Computed values

Calculations on an O atom (bonded to 3 Ga; to 1 In and 2 Ga without the defect; 3.70 Å from the defect) at an O vacancy holding one H (charge -1; as H on metal; the missing O was bonded to 3 In and 1 Ga; nearest metals Ga at 1.5 Å, Zn at 1.9 Å, Ga at 2.2 Å, Zn at 3.2 Å and Ga at 3.3 Å) in amorphous InGaZnO4 with DFT (r2SCAN) (remark: not checked against measurements; a learned potential made the glass; metals trap two of the electrons, and in HSE06 such forms are almost never as stable as charge +1; without the cell's charged background, about 0.2 eV higher per unit of positive charge; with the core hole its sign may differ) yield an initial-state O 1s binding-energy shift (relative to its element's mean in the defect-free film) of -0.15 eV and an initial-state O 1s binding-energy shift (relative to the same atom without the defect) of -0.40 eV.
With harmonic transition-state theory on r²SCAN+rVV10//rev-vdW-DF2, we obtain for the splitting of surface-bound NbI into adsorbed niobium and iodine atoms on Si-terminated NbSi2(10-12) (remark: the same calculation in rev-vdW-DF2 missed its lab check on barriers) a log10 of the forward rate constant in s⁻¹ (200 °C) of 3.8, a log10 of the forward rate constant in s⁻¹ (300 °C) of 5.3 and a log10 of the forward rate constant in s⁻¹ (400 °C) of 6.3.
Calculations on a S_{P} center in zincblende AlP in F-43m (+1 charge state, 1 × 10²⁰ defects per cm³, excluding phonon scattering by free carriers) with HSE06 (partly with r²SCAN force constants) + T-matrix and Boltzmann transport (remark: the same calculation in r2SCAN missed its lab check on dopants that give free carriers) yield a lattice thermal conductivity at 300 K (with only the defect's mass change) of 105 W/(m K).
With scalar-relativistic PBE0, we obtain for the Cu–Sr pair (neutral atoms, isolated) (lowest-lying state found, central collision (b = 0), energy in the centre-of-mass frame) (remark: not checked against measurements) a distance of closest approach (at 1000 eV) of 0.599 Å and a distance of closest approach (at 3000 eV) of 0.4167 Å.
Calculations on an O vacancy (charge 0; 1.3 Å into the amorphous SiO2 from the Si/SiO2 interface at the channel's lower face; nearest its centre are Si at 1.5 Å, Si at 1.5 Å and O at 2.5 Å) in a stack of HfO2/SiO2/(001) Si heterostructure with PBEsol on HSE06 geometries (remark: atoms' shifts narrowly missed their lab check; one small model of the interface) yield an initial-state O 1s binding-energy shift caused by the defect (one atom 4.0 Å from the defect's centre) of -0.02 eV and an initial-state Si 2p binding-energy shift caused by the defect (mean over 2 atoms 4.1 Å from the defect's centre) of -0.04 eV.
Calculations on wurtzite Al0.75Sc0.25N doped with 8.33% Ga on the cation sites ((0001) epitaxial film, -2% biaxial strain, alloy modeled by one Al32Sc12Ga4N48 SQS) with DFT (PBEsol) (remark: not checked against measurements) yield a lattice constant a of 3.164 Å and a lattice constant c of 5.123 Å.
Calculations on the reaction F(g) → F(surface) on F/InP(110) with 8.2 F atoms nm⁻² adsorbed on the originally clean surface (1.47 nm^2 surface supercell) with HSE06//r²SCAN+rVV10 (remark: r2SCAN+rVV10 missed its lab check on metals; a rebuilt layer, which a real surface needn't reach) yield a mean reaction energy (from zero up to this coverage) of -4.11 eV.
Calculations on a Pt_{Al} center in Pt2Al3 in P-3m1 (Al (1a) site) with PBEsol + dilute-defect thermodynamics (remark: not checked against measurements) yield an effective formation energy at low temperature (stoichiometric crystal) of 2.85 eV.
With r²SCAN+rVV10, we obtain for Sn_S point defect in suspended monolayer 1T-HfS2 (remark: a shallow level, mostly set by the cell's size; depends on the cell's size; such values missed their lab check) a transition level above valence band (+2/+1) of 1.04 eV, a transition level below conduction band (+2/+1) of 0.58 eV and a transition level relative to the vacuum level (+2/+1) of -5.67 eV.
With DFT (r2SCAN), we obtain for hcp-Ru STGB (11-22)[1-100] with Cl solute (solute coverage of one atom per 0.95 nm²) (remark: only its sign was checked against measurements; the host has moments that may be an artifact) a Rice-Wang change in the work of separation per solute atom (negative if embrittling) (solute at its most stable site on either fracture surface) of -5.75 eV and a change in the work of separation per area (solute at its most stable site on either fracture surface) of -0.97 J/m².
Calculations on a van der Waals stack of 3 WS2 monolayers in an AbA–CaC–AbA arrangement (site letters run upward through the stack, cations lowercase and anions uppercase) with rev-vdW-DF2 with spin-orbit coupling (remark: not checked against measurements) yield a valence band maximum relative to the vacuum above (at Γ) of -5.457 eV, a share of the valence band maximum on layer 1 from the bottom of 22 %, a share of the valence band maximum on layer 2 from the bottom of 56 %, a share of the valence band maximum on layer 3 from the bottom of 22 %, a conduction band minimum relative to the vacuum above (at 0.53 of the way from Γ to K) of -4.375 eV and a share of the conduction band minimum on layer 1 from the bottom of 22 %.
With PBE0-D3(BJ)/SMD//B3LYP-D4, we obtain for Ge-Ge bond cleavage by HF in the germanium cluster model Ge(OH)3-GeH3 in water (with 3 extra explicit water molecules and 1 M etchant, via an associative route) (remark: this method missed its lab check) a Gibbs energy of the reactant complex relative to the separated reactants (25 °C) of 15.8 kJ/mol, a Gibbs energy of the first intermediate relative to the separated reactants (adduct, 25 °C) of 48.8 kJ/mol, a Gibbs energy of the second intermediate relative to the separated reactants (with the bond broken and a new group on the center, 25 °C) of 149.0 kJ/mol and a Gibbs energy of the product complex relative to the separated reactants (25 °C) of 29.4 kJ/mol.